Simulation summary

PtRh3 (Cmmm), on the lattice of PtPd3 by optPBE-vdW → density of states within about 0.2 eV of the Fermi level 1.856 states/eV per atom, mean Fermi velocity 3.437 10⁵ m/s
Sc3Se2S (Immm, orthorhombic), +2% strain applied along the [001] axis by MS0 → density of states within about 0.2 eV of the Fermi level 0.519 states/eV per atom, energy relative to the unstrained cell 2.188 meV/atom, uniaxial stress, positive in tension 2.087 GPa